At the r²SCAN level, the magnesium gold antimonide Mg6AuSb (space group No. 38) shows an average volume per atom of 21.8 Å³/atom.

According to PET-OMat-S (machine-learned potential), the hafnium tantalum carbide HfTaC2 (space group No. 166) has an average volume per atom of 11.8 Å³/atom.

At the rev-vdW-DF2 level, PbSnCTe (space group No. 160) ([11-20] axis strained uniaxially by +3%) shows an average volume per atom of 25.3 Å³/atom.

At the PET-MAD-S 1.6 (machine-learned potential) level, GaAlTeO6 (space group No. 113) shows an average volume per atom of 10.0 Å³/atom.